When ScPb2TaO6 in P21/c (at 6 GPa) is calculated with DFT (r2SCAN), the enthalpy relative to the Fm-3m phase is -23.38 meV/atom.